Q: What does PBE give for ordered Al₀.₇₅In₀.₂₅GaO₃ in P-3m1, no. 164?
A: The volume per atom is 10.6 Å3/atom.

Q: What does r2SCAN give for Cl substituting for O in HfGeO4 in I41/a (1 in 16) (remark: doubtful: it includes the strain energy of another functional's geometry)?
A: The substitutional energy is 5.99 eV.

Q: What does PBE give for Ni₄TiSiO₈ in F-43m, no. 216 (remark: doubtful: it includes the strain energy of another functional's geometry)?
A: The heat of formation is -1.60 eV atom⁻¹.

Q: What does r2SCAN give for the (110) surface of PaSO in F-43m, no. 216 (t_film = 8.4 Å) (remark: doubtful: the cells may differ in a second way, such as a distortion that only some of them made, so their differences needn't come from the stated change)?
A: The workfunction is 3.73 eV.

Q: What does PBEsol give for V₆BiSb₃ in R3m, no. 160 (remark: doubtful: the cell and its end members may not have kept one structure)?
A: The enthalpy of mixing ΔH_mix from the R-3m end members V₃Sb₂ and V₃Bi₂ is 14.70 meV per atom.

Q: What does HSE06@PBE give for the (110) surface of ordered Ge₀.₅Si₀.₅O₂ in C222₁, no. 20 (t_film = 5.0 Å)?
A: The ionization energy is 9.84 eV.

Q: What does SCAN give for the (110) surface of cubic BP (t_film = 6.4 Å)?
A: The ionization energy is 5.97 eV.

Q: What does r2SCAN give for Sb₂NbAsO₁₀ in Amm2, no. 38 (remark: doubtful: it includes the strain energy of another functional's geometry)?
A: The heat of formation is -1.64 eV atom⁻¹.

Q: What does r2SCAN give for the (111) surface of YPb₃ in Pm-3m, no. 221 (t_film = 14.1 Å)?
A: The surface energy γ is 0.42 J/m².

Q: What does LDA give for an ultrathin sheet of ordered GeSe₀.₅Te₀.₅ in P2₁/m, no. 11 (1 monolayer)?
A: The heat of formation is -0.08 eV atom⁻¹.

Task: estimate the PBE result for the (110) surface of cubic AlAs (t_film = 18.2 Å).
Answer: surface energy γ 0.72 J/m²

Q: What does revPBE give for the (110) surface of MgZnO2 in P4/mmm (8.5 Å film)?
A: The surface energy γ is 0.81 J/m².

Task: estimate the MEAM (force field) result for Fe₅CoNi₄ in P2/m, no. 10.
Answer: lowest optical-branch frequency at the BZ center (negative for an imaginary mode) -43.10 cm^-1

Task: estimate the LDA result for Sn2SiGeO8 in Immm.
Answer: volume per atom 10.0 Å3/atom

As measured, undoped TaNO (P21/c) has a band gap of 2.5 eV (approximate value).
Q: What does SCAN give for P_O in baddeleyite-type TaNO (1 out of 8)?
A: The theoretical largest gap near EF is 0.686 eV and the theoretical ε(lowest unoccupied) − ε(highest occupied) is 0.686 eV.

Q: What does PBEsol give for the (010) surface of YSc₃InN₅ in Imm2, no. 44 (t_film = 9.2 Å)?
A: The mean NN distance is 2.227 Å, the slab thickness between the outermost nuclei is 7.118 Å and the minimum interatomic distance is 2.162 Å.